DFT results

AgNiTe2 (R-3m), Mg_Ag, 1 of 7 replaced; PBEsol+DMFT; largest lasting moment of a d shell in the paramagnet 0.167 μB; largest instantaneous moment of a d shell 1.014 μB
MnRu2As (Fm-3m); PBEsol+DMFT; largest lasting moment of a d shell in the paramagnet 3.498 μB; largest instantaneous moment of a d shell 3.665 μB
NiV2O6 (Amm2); PBEsol+DMFT; largest lasting moment of a d shell in the paramagnet 1.854 μB; largest instantaneous moment of a d shell 1.901 μB
FeMn6Pd (Pmm2); PBEsol+DMFT; largest lasting moment of a d shell in the paramagnet 0.691 μB; largest instantaneous moment of a d shell 2.203 μB; mass enhancement of the quasiparticles 1.726